Simulation summary

When the reaction 3/2 [RhCl3]2(g) + 17/6 Si3H8(g) → Rh3Si4(s) + 9/2 SiCl2(g) + 34/3 H2(g) is calculated with r2SCAN+rVV10//rev-vdW-DF2 (remark: this method missed its lab check, putting depositions too far uphill), the electronic reaction energy is -10.91 eV, the reaction free energy with each gas at 1 bar (200 °C) is -17.55 eV, the reaction free energy with each gas at 1 bar (300 °C) is -18.78 eV and the reaction free energy with each gas at 1 bar (400 °C) is -20.02 eV.